Mn2Fe2Co (Cm), +3.6% biaxial strain in the (001) plane by MEAM (force field) -> volume 12.0 Å³/atom
Al3InN2As2 (No. 156), P3m1 chemical order, 6% hetero-pairs by revPBE+D3(BJ) (remark: doubtful: it includes the strain energy of another functional's geometry) -> energy relative to the P3m1 order with 22% unlike pairs 44.85 meV/atom
Cd3ZnS3Se (No. 160) by PET-OMAD-S (machine-learned potential) -> bulk modulus 61 GPa
KLaRu2O6 (No. 38) by r2SCANh -> theoretical band gap 0.00 eV